formula & case & theory & remark & result \\
\hline
perovskite SrZrO3 with 1 In for Zr and 1 interstitial H in 8 formula units & lowest arrangement found, stress-free, space group P1 & r²SCAN+rVV10 & not checked against measurements & effective coordination number of Zr 6; largest displacement of Zr from its ideal site 0.14 Å; mean bond length of In 2.146 Å; shortest bond of In 2.081 Å; effective coordination number of In 5.9; largest displacement of In from its ideal site 0.14 Å \\
perovskite-type SrZrO3 incorporating 1 Sc on the Zr sublattice and 1 H in the interstices per 8 formula units & most favorable arrangement found, P1 symmetry, no external stress & r²SCAN+rVV10 & not checked against measurements & effective coordination number of Zr 6; largest displacement of Zr from its ideal site 0.13 Å; mean bond length of Sc 2.096 Å; shortest bond of Sc 2.007 Å; effective coordination number of Sc 5.8; largest displacement of Sc from its ideal site 0.15 Å \\
N-substituted o-ZrO2 (Pca2₁, polar) with N on 3.12% of anion sites and compensating vacancies on 1.56% of O sites & Zr32O61N2 supercell in its lowest-energy orientation, clamped to the +2% biaxially strained (001) plane of the polar phase & r²SCAN+rVV10 & - & effective coordination number of Zr 6.5; mean bond length of Zr 2.154 Å; effective coordination number of O 3.3; mean bond length of O 2.154 Å; effective coordination number of N 3.8; mean bond length of N 2.148 Å \\